DFT results

GGA-PBE run on Zn₃PdNi₃La₂Ge₃ [P3m1] (remark: doubtful: it includes the strain energy of another functional's geometry) finished: ΔE_mix vs. P6/mmm La₂Pd₄Zn₃Ge₃ and P6/mmm La₂Ni₄Zn₃Ge₃ = 8.918 meV atom⁻¹